DFT results

Task: estimate the rev-vdW-DF2 result for rhombohedral O6Pb3Ti (R3).
Answer: total magnetic moment per atom 0.0 Bohr magnetons per atom